{"formula": "Sc3Hf2Ti3N8", "sg": "C2/m, #12", "xc": "r2SCAN", "density [g/cm³]": 7.216, "mean distance to the nearest neighbour [Å]": 2.191, "lattice constant a [Å]": 10.79, "lattice constant b [Å]": 6.245, "lattice constant c [Å]": 6.244, "β of the conventional cell [°]": 125.2}
{"formula": "KCrS2", "sg": "P-3m1, #164", "xc": "HSEsol", "largest spin moment on one atom [μB]": 3.089, "experiment": "KCrS2 (R-3m): ordered moment = 3.04 μB (for Cr, powder neutron diffraction)"}
{"formula": "Sr2RuGa", "sg": "R3m, #160", "case": "Al at the Ga position, 25% Al", "xc": "r²SCAN+D3(BJ)-ATM", "density of states within about 0.4 eV of the Fermi level [states/eV per atom]": 0.643}
{"formula": "BaAu11Zn", "sg": "C2/m, #12", "case": "In at the Au position (next to 8 Au and 2 Zn), 4.55% In", "xc": "r²SCAN+SOC", "density of states within about 0.4 eV of the Fermi level [states/eV per atom]": 0.270}